formula; symmetry; system; theory; remark; result
LiGe; No. 71; -; PW91; -; "density of states within about 0.2 eV of the Fermi level 0.177 states/eV per atom; mean Fermi velocity 6.581 10⁵ m/s"
GeSb2Te4; -; sheet; GGA-PBEsol; doubtful; ionization potential 4.57 eV